Calculated properties

GGA-PBEsol run on BaPtSi₃ (I4mm), ε_biax = -1.5% in the (001) plane (remark: without LO-TO splitting) finished: highest optical phonon frequency at Γ = 353 cm⁻¹
MACE-MPA-0 (machine-learned potential) run on CuInSb (I4mm) (remark: without LO-TO splitting) finished: highest optical phonon frequency at Γ = 107 cm⁻¹
MACE-MPA-0 (machine-learned potential) run on ordered CuS₀.₅Te₀.₅ (I4̄2d) (remark: without LO-TO splitting) finished: highest optical phonon frequency at Γ = 279 cm⁻¹
SevenNet-l3i5 (machine-learned potential) run on HfZr4C4O (I4/mmm) (remark: without LO-TO splitting) finished: highest optical phonon frequency at Γ = 593 cm⁻¹
GGA-PBEsol run on LuAlB₂O₆ (R3̄) (remark: without LO-TO splitting) finished: highest optical phonon frequency at Γ = 1242 cm⁻¹
MACE-MPA-0 (machine-learned potential) run on MgSc2GeO6 (R3) (remark: without LO-TO splitting) finished: highest optical phonon frequency at Γ = 632 cm⁻¹
r²SCAN run on Co₂Pt₇ (Fmmm) (remark: without LO-TO splitting) finished: highest optical phonon frequency at Γ = 217 cm⁻¹
GGA-PBEsol run on AgAuCdSiSe4 (I-4) (remark: without LO-TO splitting) finished: highest optical phonon frequency at Γ = 388 cm⁻¹
GGA-PBEsol run on Mg₃LaZr₂ (P4/mmm) (remark: without LO-TO splitting) finished: highest optical phonon frequency at Γ = 256 cm⁻¹
MACE-MPA-0 (machine-learned potential) run on CsCl-type IrAl, pressure: 16 GPa (remark: without LO-TO splitting) finished: highest optical phonon frequency at Γ = 307 cm⁻¹
rVV10 run on C8H32B6CrO2 (P21/c), at 6 GPa (remark: not the ground state; without LO-TO splitting) finished: highest optical phonon frequency at Γ = 3118 cm⁻¹
HSE06 run on Hf₂AuNiCu₂In₂ (P4̄m2) (remark: without LO-TO splitting) finished: highest optical phonon frequency at Γ = 187 cm⁻¹
MACE-MPA-0 (machine-learned potential) run on Nb₂V₃Mo₂ (R3̄m) (remark: without LO-TO splitting) finished: highest optical phonon frequency at Γ = 247 cm⁻¹
GGA-PBEsol run on Sr₂GaNbO₆ (I4/m) (remark: without LO-TO splitting) finished: highest optical phonon frequency at Γ = 817 cm⁻¹
MACE-MPA-0 (machine-learned potential) run on Ge2STe (R3m), -0.75% biaxial strain in the (0001) plane (remark: doubtful: it relaxed to a cell whose proportions differ from the given one's by over 8%; without LO-TO splitting) finished: highest optical phonon frequency at Γ = 215 cm⁻¹
GGA-PBEsol run on BaLa2SnO6 (R-3) (remark: without LO-TO splitting) finished: highest optical phonon frequency at Γ = 590 cm⁻¹
MACE-MPA-0 (machine-learned potential) run on NpS₂ (P4/nmm) (remark: without LO-TO splitting) finished: highest optical phonon frequency at Γ = 306 cm⁻¹
PET-OMat-S (machine-learned potential) run on Mn₂Co₃In (Cmmm) (remark: without LO-TO splitting) finished: highest optical phonon frequency at Γ = 300 cm⁻¹
GGA-PBEsol run on AlScGe₂O₇ (C2) (remark: without LO-TO splitting) finished: highest optical phonon frequency at Γ = 916 cm⁻¹
PET-MAD-S 1.6 (machine-learned potential) run on Zr6Pb2O (P-3m1) (remark: without LO-TO splitting) finished: highest optical phonon frequency at Γ = 411 cm⁻¹
GGA-PBEsol run on ordered ZnS₀.₅Te₀.₅ (R3m) (remark: without LO-TO splitting) finished: highest optical phonon frequency at Γ = 298 cm⁻¹
r2SCAN+D4 run on Cs₂UO₄ (I4/mmm) (remark: without LO-TO splitting) finished: highest optical phonon frequency at Γ = 669 cm⁻¹
PET-OMat-S (machine-learned potential) run on Al₅PtPd₂ (I4/mmm) (remark: without LO-TO splitting) finished: highest optical phonon frequency at Γ = 346 cm⁻¹
MACE-MPA-0 (machine-learned potential) run on CoRh (P4/nmm) (remark: without LO-TO splitting) finished: highest optical phonon frequency at Γ = 218 cm⁻¹